formula & space group & system & method & remark & result \\
\hline
Zr2W3Ni & C2 & at 8 GPa & GGA-PBEsol & - & lattice parameter along the a axis 5.299 angstrom; cell length b 8.146 angstrom; cell length c 5.204 angstrom; theoretical density 13.62 g/cm³; mean nearest-neighbour (NN) spacing 2.671 angstrom \\
CuGa$_{2}$Te$_{4}$ & Aem2 & - & GGA-PBEsol & - & density of states within about 0.4 eV of the Fermi energy 0.423 states/eV per atom; energy relative to the ordered I-42m structure 2.937 meV/atom \\
NiCo2 & Fd-3m & - & PBEsol+SOC & - & density of states within about 0.2 eV of the Fermi energy 1.422 states/eV per atom; max. atomic spin moment m$_{s}$ 1.710 μB; maximum absolute m$_{orb}$ over all atomic sites 0.066 μB \\
Sc$_{2}$LiGa$_{2}$ & P4/mbm & - & LDA & doubtful: it includes the strain energy of another functional's geometry & ΔH$_{f}$ -0.48 eV/atom \\
Fe$_{14}$CoIn & Cmmm & - & GGA-PBEsol & - & cell volume per atom 11.5 A^3/atom \\
NdSiO & C2/m & - & r²SCAN & not the ground state & calculated bandgap energy 0.00 eV \\
Hg$_{3}$Zn$_{5}$S$_{7}$Se & P3m1 & - & GGA-PBEsol & - & ΔH$_{f}$ -0.52 eV/atom \\
Zr2CrMnFe2 & Cmcm & - & WC & doubtful: it includes the strain energy of another functional's geometry & ΔH$_{f}$ -0.20 eV/atom \\
MgMoIr$_{2}$ & P4/mmm & - & PET-MAD-S 1.6 (machine-learned potential) & - & ΔH$_{f}$ -0.31 eV/atom \\
WIr2 & C2/m & - & r²SCAN & - & bulk modulus 358 GPa \\
Y2FeCoGe4 & P1 & - & HSE06 & doubtful: it includes the strain energy of another functional's geometry & energy relative to the ordered Amm2 structure -24.65 meV/atom \\
Mg$_{3}$HgZn$_{2}$S$_{6}$ & Cm & - & GGA-PBEsol & - & hole effective mass m$_{h}$* harmonically averaged over directions 0.584 m0 \\
Ga$_{4}$TeSe$_{3}$ & Cm & +1.6% uniaxial strain along [010] & vdW-DF-C09 & doubtful: the differences between the cells may be largely numerical noise or rounding & hole effective mass m$_{h}$* harmonically averaged over directions 0.235 m0 \\
MgSn$_{4}$S$_{2}$Te$_{3}$ & I4/mmm & - & GGA-PBEsol & doubtful: the gap is so narrow that the bands may be crossed or inverted & calculated min. direct gap 0.247 eV \\
Ti5Te6Se2 & C2/m & - & GGA-PBEsol & - & cell volume per atom 23.8 A^3/atom \\
Y2C3N6 & R-3c & +3.6% biaxial strain in the (0001) plane, other dimensions held & GGA-PBEsol & - & strain energy per atom 15.99 meV/atom; mean in-plane stress (negative in compression) 4.432 GPa \\